beta-dialuminum tritelluride / r2SCAN+D4 / calculated energy gap: 2.15 eV [expt.: Al2Te3 (hexagonal, P63mc): band gap 2.3 eV]
GeTe$_{16}$Zn$_{15}$ (No. 217) / DFT-HSE06 / calculated energy gap: 1.56 eV
KTeF5 (P4/nmm) / DFT-r2SCAN / calculated energy gap: 5.70 eV
ordered CoSb$_{2.25}$As$_{0.75}$ (No. 148) / DFT-HSE06 / calculated energy gap: 0.72 eV
CsS$_3$Ta (No. 36) / DFT-HSE06 / calculated energy gap: 1.13 eV
AlCoSi$_2$Te$_6$ (No. 146) / r2SCAN+rVV10 / calculated energy gap: 1.07 eV
SiTe$_{15}$Zn$_{16}$ (No. 217) / r2SCANh / calculated energy gap: 0.00 eV
FeO$_{48}$PSi$_{22}$ (No. 1) / DFT-HSE06 / calculated energy gap: 5.22 eV
AlLiNbSc (No. 216) / DFT-r2SCAN / calculated energy gap: 0.00 eV
Y2Si2O7 (P21/m) / DFT-HSE06 / calculated energy gap: 7.10 eV
BaK$_2$P$_4$ (No. 63), NM calculation / DFT-r2SCAN / calculated energy gap: 0.00 eV
O$_7$Sb$_2$Si$_2$ (No. 12) / DFT-HSE06 / calculated energy gap: 3.34 eV